monoclinic HfO2 (space group P21/c), La on Hf's site next to W on Hf's site, charge -1, spin 1, about C1 symmetry, nucleus: W with 7 O at 1.97 to 2.21 Å, part of the defect and with the most spin by PBEsol on HSE06 geometries (remark: transition-metal guests' couplings missed their lab check; the orbital term is left out, and may be large; the isotropic part lacks core polarization) => axial ¹⁸³W hyperfine coupling b (A∥ = a + 2b) -9.41 MHz